crystal	system	method	calculated band gap [eV]
CdTiBrCl5	sheet	HSE03	2.9